Simulation summary

| compound | symmetry | case | functional | result |
|---|---|---|---|---|
| Al5Ni4 | No. 2 | - | DFT-PBEsol | lowest zone-center optical phonon frequency (negative if imaginary) 105.8 cm^-1 |
| PtFe4Hf | No. 216 | parallel spin configuration | BEEF-vdW | mean atomic volume 13.6 Å^3/atom |
| TiRu2Ni | P4/mmm | - | DFT-HSE06 | calculated energy gap 0.00 eV |
| HgPbSe2 | No. 62 | - | PET-OMAD-S (machine-learned potential) | incompressibility 30 GPa |
| V5Ta4 | No. 139 | - | SG4 | mean atomic volume 15.2 Å^3/atom |
| B2Br3I3 | No. 6 | 2 GPa | DD-RSH-CAM | calculated direct band gap 4.858 eV |
| C2H6Cl5SeTa | No. 36 | - | r2SCAN+D3(BJ) | mean atomic volume 17.2 Å^3/atom |
| Hf5Ta4Ti | No. 123 | - | DFT-PBEsol | incompressibility 134 GPa |
| FeCo5 | No. 65 | - | PET-OMat-S (machine-learned potential) | mean atomic volume 11.0 Å^3/atom |
| SnIn2ZnN4 | No. 6 | fixed ZnGa2SnN4 cell | DFT-HSE06 | calculated energy gap 1.05 eV |
| PtLaSi2 | No. 63 | - | DFT (LDA) | density of electronic states g(E) within roughly 0.2 eV on either side of the Fermi level 0.493 states/eV per atom |
| Ga2Zn2S2Se3 | No. 164 | - | DFT (LDA) | CBM effective mass 0.11 m_e |